Relaxed structures from a DFT study of N on O's site next to Zn on Cu's site in Cu2O (Pn-3m)

They can include metastable forms, forms that only their symmetry keeps from distorting, and reference structures, such as a clean host or a free molecule. Many lattices were held, and may come from another functional. Learned potentials proposed many of the starting structures, and made any amorphous part.

A supercell with the defect (47 Cu, 1 N, 23 O and 1 Zn atoms), relaxed in r2SCAN:
72
Lattice="8.494 -4.247 -4.247 -8.494 -4.247 -4.247 4.247 4.247 -8.494" pbc="T T T"
Cu 2.147 -4.238 -14.873
N 3.227 -5.267 -13.837
O -1.077 -1.072 -13.805
O 3.211 -1.066 -13.787
Zn 2.159 -6.318 -12.786
Cu 4.263 -4.236 -12.76
Cu 2.123 -2.115 -12.735
Cu 6.379 -2.122 -12.743
Cu -0.01 -0.013 -12.745
Cu 4.263 0.004 -12.728
O 1.04 -3.174 -11.679
O 5.329 -3.179 -11.668
O 5.321 1.066 -11.664
Cu -0.002 -6.37 -10.611
Cu 2.115 -4.215 -10.612
Cu -4.245 -2.104 -10.627
Cu -0.023 -2.122 -10.615
Cu 4.254 -2.123 -10.621
Cu 8.475 -2.137 -10.645
Cu -2.119 0.01 -10.637
Cu 2.118 -0.003 -10.626
Cu 6.379 -0.007 -10.606
Cu 8.481 2.116 -10.62
O 3.192 -5.298 -9.588
O -1.083 -1.065 -9.556
O 3.18 -1.067 -9.567
O 7.439 -1.083 -9.551
O -1.064 -5.314 -9.548
Cu 0.013 -8.472 -8.52
Cu 2.136 -6.352 -8.515
Cu -4.229 -4.275 -8.48
Cu -0.008 -4.243 -8.487
Cu 4.244 -4.242 -8.508
Cu -2.121 -2.142 -8.483
Cu 2.117 -2.119 -8.499
Cu 6.362 -2.131 -8.489
Cu -0.014 -0.009 -8.503
Cu 4.24 -0.011 -8.5
Cu 8.469 0.014 -8.491
Cu 2.122 2.127 -8.512
Cu 6.362 2.109 -8.493
O 1.078 -7.411 -7.458
O 1.054 1.055 -7.453
O -3.176 -3.213 -7.413
O 1.057 -3.175 -7.431
O 5.292 -3.184 -7.428
O 5.304 1.042 -7.437
Cu 0.021 -6.356 -6.381
Cu 2.118 -4.244 -6.375
Cu 6.367 -4.244 -6.379
Cu -4.22 -2.135 -6.355
Cu -0.003 -2.12 -6.363
Cu 4.233 -2.116 -6.369
Cu -2.112 0 -6.361
Cu 2.113 -0.013 -6.397
Cu 6.366 -0.009 -6.368
Cu -2.106 -4.258 -6.345
O 3.184 -5.31 -5.323
O -1.056 -1.061 -5.29
O 3.174 -1.049 -5.307
Cu 4.242 -4.25 -4.259
Cu -2.125 -2.129 -4.242
Cu 2.122 -2.119 -4.243
Cu 6.363 -2.128 -4.244
Cu 0.005 0.007 -4.236
O -3.195 -3.193 -3.194
O 5.292 -3.185 -3.193
O 1.093 1.103 -3.211
Cu -4.251 -2.128 -2.132
Cu 0.006 -2.114 -2.124
Cu 2.118 0.003 -2.123
O -1.058 -1.05 -1.074

A supercell with the defect (47 Cu, 1 N, 23 O and 1 Zn atoms), relaxed in HSE06:
72
Lattice="8.494 -4.247 -4.247 -8.494 -4.247 -4.247 4.247 4.247 -8.494" pbc="T T T"
Cu 2.144 -4.239 -14.87
N 3.218 -5.281 -13.83
O -1.074 -1.064 -13.802
O 3.207 -1.065 -13.79
Zn 2.163 -6.328 -12.783
Cu 4.261 -4.238 -12.759
Cu 2.129 -2.127 -12.739
Cu 6.377 -2.119 -12.744
Cu -0.008 -0.007 -12.739
Cu 4.261 0.001 -12.73
O 1.043 -3.177 -11.676
O 5.327 -3.176 -11.67
O 5.321 1.063 -11.666
Cu 0.001 -6.369 -10.619
Cu 2.121 -4.221 -10.617
Cu -4.243 -2.108 -10.628
Cu -0.02 -2.121 -10.615
Cu 4.253 -2.122 -10.621
Cu 8.483 -2.131 -10.641
Cu -2.133 0.006 -10.631
Cu 2.118 -0.003 -10.622
Cu 6.382 -0.008 -10.608
Cu 8.486 2.124 -10.614
O -1.064 -5.317 -9.555
O 3.193 -5.298 -9.582
O -1.082 -1.064 -9.559
O 3.18 -1.068 -9.564
O 7.443 -1.08 -9.55
Cu 2.135 -6.354 -8.513
Cu -0.008 -4.248 -8.491
Cu 4.246 -4.241 -8.502
Cu -2.135 -2.134 -8.491
Cu 2.116 -2.123 -8.499
Cu 6.366 -2.129 -8.489
Cu -0.015 -0.007 -8.505
Cu 4.242 -0.008 -8.502
Cu 8.48 0.012 -8.494
Cu 2.127 2.13 -8.501
Cu 6.364 2.115 -8.494
O 1.074 -7.412 -7.461
O 1.052 1.055 -7.451
O -3.181 -3.21 -7.414
O 1.056 -3.182 -7.434
O 5.296 -3.18 -7.426
O 5.308 1.044 -7.441
Cu 0.013 -6.368 -6.377
Cu 4.244 -6.37 -6.373
Cu -2.111 -4.259 -6.35
Cu 2.119 -4.244 -6.374
Cu 6.366 -4.243 -6.377
Cu -4.224 -2.129 -6.361
Cu -0.006 -2.125 -6.369
Cu 4.234 -2.115 -6.367
Cu -2.116 -0.001 -6.366
Cu 2.115 -0.008 -6.394
Cu 6.367 -0.008 -6.37
O 3.187 -5.302 -5.315
O -1.06 -1.064 -5.297
O 3.171 -1.048 -5.306
Cu 4.245 -4.243 -4.25
Cu 8.499 -4.236 -4.262
Cu -2.125 -2.128 -4.242
Cu 2.121 -2.121 -4.243
Cu 6.365 -2.126 -4.244
Cu 0.005 0.005 -4.247
Cu 4.259 -0.018 -4.24
O -3.193 -3.187 -3.187
O 5.295 -3.177 -3.187
O 1.097 1.102 -3.22
Cu 0.005 -2.12 -2.126
Cu 2.121 0.005 -2.125
O -1.058 -1.054 -1.078

A supercell with the defect (47 Cu, 1 N, 23 O and 1 Zn atoms), relaxed in PBEsol:
72
Lattice="8.494 -4.247 -4.247 -8.494 -4.247 -4.247 4.247 4.247 -8.494" pbc="T T T"
Cu 2.146 -4.239 -14.869
N 3.221 -5.273 -13.839
O -1.072 -1.064 -13.802
O 3.207 -1.067 -13.793
Zn 2.154 -6.33 -12.786
Cu 4.254 -4.24 -12.765
Cu 2.124 -2.116 -12.736
Cu 6.378 -2.12 -12.742
Cu -0.006 -0.005 -12.738
Cu 4.26 0.002 -12.733
O 1.044 -3.175 -11.678
O 5.321 -3.179 -11.677
O 1.057 1.058 -11.678
O 5.317 1.065 -11.669
Cu 2.117 -4.217 -10.61
Cu -4.247 -2.103 -10.626
Cu -0.019 -2.122 -10.615
Cu 4.254 -2.122 -10.621
Cu 8.471 -2.137 -10.644
Cu -2.115 0.011 -10.639
Cu 2.123 -0.002 -10.619
Cu 6.377 -0.004 -10.609
Cu 0 2.122 -10.617
O -1.063 -5.314 -9.552
O 3.193 -5.297 -9.58
O -1.08 -1.064 -9.557
O 3.188 -1.065 -9.561
O 7.438 -1.077 -9.552
Cu 0.013 -8.475 -8.523
Cu 2.136 -6.352 -8.511
Cu -4.231 -4.275 -8.479
Cu -0.004 -4.246 -8.491
Cu 4.247 -4.239 -8.504
Cu -2.12 -2.14 -8.485
Cu 2.122 -2.12 -8.497
Cu 6.363 -2.127 -8.491
Cu -0.013 -0.009 -8.501
Cu 4.248 -0.006 -8.496
Cu 8.469 0.015 -8.49
Cu 2.12 2.126 -8.509
Cu 6.368 2.114 -8.493
O 1.075 -7.415 -7.458
O -3.178 -3.207 -7.415
O 1.06 -3.18 -7.435
O 5.297 -3.181 -7.427
O 1.053 1.056 -7.449
O 5.31 1.05 -7.435
Cu 0.02 -6.356 -6.384
Cu 2.12 -4.244 -6.373
Cu 6.37 -4.245 -6.379
Cu -4.223 -2.134 -6.352
Cu -0.005 -2.125 -6.372
Cu 4.236 -2.115 -6.369
Cu 8.486 -2.132 -6.366
Cu -2.118 0.001 -6.371
Cu 2.111 -0.016 -6.394
Cu 6.372 -0.006 -6.37
Cu -2.11 -4.254 -6.347
O 3.188 -5.304 -5.315
O -1.065 -1.068 -5.304
O 3.176 -1.051 -5.306
Cu 4.246 -4.243 -4.251
Cu -2.127 -2.13 -4.245
Cu 2.123 -2.123 -4.245
Cu 6.364 -2.124 -4.245
Cu -0.006 -0.004 -4.244
O 5.296 -3.178 -3.187
O 1.079 1.086 -3.211
Cu 0.004 -2.117 -2.127
Cu 4.238 -2.122 -2.124
Cu 2.112 -0.002 -2.121
O -1.059 -1.055 -1.074

A supercell with the defect (47 Cu, 1 N, 23 O and 1 Zn atoms), relaxed in RPBE:
72
Lattice="8.494 -4.247 -4.247 -8.494 -4.247 -4.247 4.247 4.247 -8.494" pbc="T T T"
Cu 2.144 -4.228 -14.879
N 3.246 -5.244 -13.861
O -1.106 -1.065 -13.801
O 3.236 -1.082 -13.774
Zn 2.172 -6.302 -12.822
Cu 4.271 -4.235 -12.758
Cu 2.118 -2.112 -12.736
Cu 6.379 -2.129 -12.739
Cu -0.025 -0.013 -12.746
Cu 4.28 0 -12.718
O 1.015 -3.153 -11.686
O 5.343 -3.195 -11.656
O 1.034 1.051 -11.682
O 5.345 1.053 -11.65
O 9.515 1.065 -11.674
Cu 8.479 -2.142 -10.654
Cu 2.109 -4.193 -10.634
Cu -4.236 -2.103 -10.63
Cu -0.044 -2.116 -10.603
Cu 4.267 -2.127 -10.619
Cu -2.122 0.015 -10.64
Cu 2.117 0.004 -10.629
Cu 6.39 -0.03 -10.587
Cu 8.463 2.121 -10.603
O 3.198 -5.274 -9.621
O 3.194 -1.054 -9.579
O -1.054 -5.344 -9.533
O -1.115 -1.071 -9.54
O 7.444 -1.117 -9.532
Cu 0.03 -8.463 -8.528
Cu 2.148 -6.329 -8.539
Cu -0.004 -4.247 -8.491
Cu 4.237 -4.238 -8.509
Cu -2.128 -2.164 -8.461
Cu 6.356 -2.152 -8.466
Cu 2.118 -2.101 -8.517
Cu -0.026 -0.011 -8.511
Cu 4.251 -0.01 -8.495
Cu 8.462 0.007 -8.489
Cu 2.13 2.141 -8.532
Cu 6.355 2.102 -8.48
O 1.099 -7.396 -7.477
O 1.057 -3.16 -7.452
O 1.053 1.071 -7.488
O -3.174 -3.245 -7.392
O 5.268 -3.188 -7.403
O 5.316 1.023 -7.413
Cu 0.038 -6.357 -6.389
Cu 4.229 -6.365 -6.381
Cu 2.112 -4.229 -6.386
Cu 6.364 -4.245 -6.375
Cu -4.217 -2.14 -6.361
Cu -0.001 -2.124 -6.362
Cu 4.212 -2.105 -6.356
Cu 8.503 -2.127 -6.377
Cu 2.104 0.008 -6.417
Cu -2.098 -4.281 -6.323
Cu -2.104 -0.021 -6.346
Cu 6.373 -0.033 -6.344
O 3.167 -5.301 -5.325
O -1.048 -1.079 -5.27
O 3.147 -1.025 -5.311
Cu 4.229 -4.247 -4.255
Cu -2.125 -2.142 -4.228
Cu 2.117 -2.118 -4.245
Cu 6.358 -2.141 -4.23
Cu 0.014 0.007 -4.236
Cu 4.255 -0.032 -4.229
O 1.109 1.123 -3.239
Cu 0.02 -2.121 -2.126
Cu 2.114 0.017 -2.138
O -1.037 -1.042 -1.085
